Formula & Symmetry & Case & Theory & Remark & Photodiode electron mobility μn [cm² V⁻¹ s⁻¹] & μh (photodiode) [cm² V⁻¹ s⁻¹] \\
\hline
X2-Sc2SiO5 & C2/c, #15 & - & AMSET (on r2SCAN's bands) & - & 4.0 & 3.6 \\
PrY3S6 & P21/m & - & AMSET (on r2SCAN's bands) & - & 28.0 & 25.0 \\
YAlSe3 & Pnma, #62 & wavelength: 193, thickness: 2000, diameter: 80, bias: 5, gap: HSE06, bands: semilocal & AMSET (on r2SCAN's bands) & - & 43.1 & 26.8 \\
SrPdTeO6 & P312, #149 & - & AMSET (on r2SCAN's bands) & - & 2.6 & 1.7 \\
gurimite (Ba3V2O8) & - & - & AMSET (on r2SCAN's bands) & - & 1.2 & 0.6 \\
LaPtI & P213, #198 & wavelength: 530, thickness: 600, diameter: 10, bias: 0.5, gap: HSE06, bands: semilocal & AMSET (on r2SCAN's bands) & - & 5.1 & 6.0 \\
pyrite-type GeO2 & - & wavelength: 248, thickness: 2000, diameter: 50, bias: 3, gap: HSE06, bands: semilocal, permittivity: 4.8 & AMSET (on r2SCAN's bands) & with an input set by hand & 554.2 & 10.8 \\
Rb2S3 & Cmc21 & - & AMSET (on r2SCAN's bands) & - & 10.8 & 0.6 \\
Hf3GeO8 & I-42m, #121 & - & AMSET (on r2SCAN's bands) & - & 8.1 & 3.4 \\
Bi2GeO5 & Cmc21, #36 & - & AMSET (on r2SCAN's bands) & - & 18.8 & 2.9 \\
Hg3ZrS2Cl6 & P21/c, #14 & wavelength: 266, thickness: 1000, diameter: 30, bias: 2, gap: HSE06, bands: hse06 & AMSET (on HSE06's bands) & - & 3.2 & 0.9 \\
CdP2 & Pna21 & - & AMSET (on HSE06's bands) & - & 84.9 & 95.3 \\
ordered Mg0.5Zn0.5S & Pna21, #33 & wavelength: 355, thickness: 2000, diameter: 80, bias: 5, gap: HSE06, bands: semilocal & AMSET (on r2SCAN's bands) & - & 179.0 & 8.9 \\
CdIn2GeN4 & I-42m, #121 & - & AMSET (on HSE06's bands) & - & 1818.5 & 70.5 \\
Ca5VN5 & Pbcm, #57 & - & AMSET (on r2SCAN's bands) & - & 36.5 & 5.0 \\
stannite Cu2ZnSiTe4 & I-42m & - & AMSET (on HSE06's bands) & - & 528.9 & 276.2 \\
LaPO4 & P21/c & wavelength: 193, thickness: 1000, diameter: 30, bias: 2, gap: HSE06, bands: hse06 & AMSET (on HSE06's bands) & - & 1.2 & 1.6 \\
Cs2Se & Pnma & - & AMSET (on r2SCAN's bands) & - & 24.9 & 1.0 \\
CuZn2AlSe4 & I-42m, #121 & - & AMSET (on r2SCAN's bands) & - & 506.7 & 30.3 \\
Tl2BeSnTe4 & I-42m, #121 & wavelength: 530, thickness: 500, diameter: 5, bias: 0, gap: HSE06, bands: semilocal, shift: 0.33 & AMSET (on r2SCAN's bands) & with an input set by hand & 25.2 & 18.9 \\
rock-salt PbSe & - & wavelength: 850, thickness: 600, diameter: 5, bias: 1.2, gap: HSE06, bands: hse06, shift: 0.11 & AMSET (on HSE06's bands) & with an input set by hand & 1054.7 & 954.4 \\
PbTe3 & P21/m, #11 & - & AMSET (on r2SCAN's bands) & - & 280.0 & 409.1 \\
SbSeBr & Pnma, #62 & - & AMSET (on r2SCAN's bands) & - & 22.9 & 10.8 \\
Mg2V2O7 & P-1, #2 & - & AMSET (on r2SCAN's bands) & - & 0.7 & 1.8 \\